Computed values

AuMgF₆ (#15) / r²SCAN / d_NN(Mg–F): 1.93 angstrom / d_NN(Au–F): 1.94 angstrom
GaNi₁₂Hf₃ (#123) / r²SCAN / d_NN(Ni–Ga): 2.49 angstrom / minimum Ni–Ni interatomic distance: 2.49 angstrom / d_NN(Hf–Ni): 2.59 angstrom
alpha-ZrP (Zr(HPO₄)₂·H₂O) / r2SCAN+rVV10 / d_NN(H–O): 0.97 angstrom / d_NN(P–O): 1.52 angstrom / d_NN(Zr–O): 2.06 angstrom
Zn₁₅Au (#187) / r²SCAN / minimum Zn–Zn interatomic distance: 2.69 angstrom / d_NN(Au–Zn): 2.72 angstrom
BeCdSe₂ (#31) / r²SCAN / d_NN(Be–Se): 2.22 angstrom / d_NN(Cd–Se): 2.62 angstrom
Ga₂Sr₃Ba (#26) / r²SCAN / d_NN(Sr–Ga): 3.25 angstrom / d_NN(Ba–Ga): 3.50 angstrom
Heusler AlTiCo₂ (#225) / r²SCAN / d_NN(Co–Al): 2.52 angstrom / d_NN(Co–Ti): 2.52 angstrom
LaNa₂Br₄ (#74) / r2SCAN+rVV10 / d_NN(Na–Br): 2.80 angstrom / d_NN(La–Br): 3.01 angstrom
PdLiF₅ (#15) / r²SCAN / d_NN(Li–F): 1.84 angstrom / d_NN(Pd–F): 1.90 angstrom
C₁₈H₁₀S₂ (#14) / r2SCAN+rVV10 / d_NN(C–H): 1.08 angstrom / minimum C–C interatomic distance: 1.36 angstrom / d_NN(C–S): 1.72 angstrom
NbYbLa₂O₆ (#14) / r²SCAN / d_NN(Nb–O): 2.06 angstrom / d_NN(Yb–O): 2.27 angstrom / d_NN(La–O): 2.39 angstrom
Pd₂AgTe₄ (#227) / r2SCAN+rVV10 / d_NN(Pd–Te): 2.71 angstrom / d_NN(Ag–Te): 2.73 angstrom
HgB₂F₆ (#15) / r2SCAN+rVV10 / d_NN(B–F): 1.31 angstrom / minimum Hg–Hg interatomic distance: 3.24 angstrom
ZnMg₆CaO₈ (#123) / r²SCAN / d_NN(Zn–O): 2.02 angstrom / d_NN(Mg–O): 2.07 angstrom / d_NN(Ca–O): 2.17 angstrom
Hf3NiCu2Al3 (P-62m) / r²SCAN / d_NN(Cu–Al): 2.49 angstrom / d_NN(Ni–Al): 2.52 angstrom / d_NN(Hf–Ni): 2.66 angstrom
C₉H₁₀O₄ (#4) / r2SCAN+rVV10 / d_NN(H–O): 0.99 angstrom / d_NN(C–H): 1.08 angstrom / d_NN(C–O): 1.22 angstrom
InAu₇Ge₂ (#139) / r²SCAN / d_NN(Au–Ge): 2.65 angstrom / minimum Au–Au interatomic distance: 2.93 angstrom / d_NN(Au–In): 2.93 angstrom
Na₂Cu(SO₄)₂·6H₂O (#14) / r2SCAN+U / d_NN(H–O): 0.97 angstrom / d_NN(S–O): 1.47 angstrom / d_NN(Cu–O): 1.95 angstrom / d_NN(Na–O): 2.37 angstrom
La3Ru2In2 (Pnma) / r²SCAN / d_NN(La–Ru): 2.38 angstrom / d_NN(Ru–In): 2.80 angstrom / d_NN(La–In): 3.32 angstrom
ErNiGa (Pnma) / r²SCAN / d_NN(Ni–Ga): 2.47 angstrom / d_NN(Er–Ni): 2.79 angstrom
NbFeNaS₃ (#11) / r²SCAN / d_NN(Fe–S): 2.26 angstrom / d_NN(Nb–S): 2.48 angstrom / d_NN(Na–S): 2.83 angstrom
C₁₆H₁₈OS (#2) / r2SCAN+rVV10 / d_NN(C–H): 1.08 angstrom / d_NN(C–O): 1.21 angstrom / minimum C–C interatomic distance: 1.34 angstrom / d_NN(C–S): 1.78 angstrom
CrS₆F₂ (#12) / r2SCAN+rVV10 / minimum S–S interatomic distance: 2.05 angstrom / d_NN(Cr–F): 2.08 angstrom
Ru₇Mo (#187) / r²SCAN / minimum Ru–Ru interatomic distance: 2.64 angstrom / d_NN(Mo–Ru): 2.67 angstrom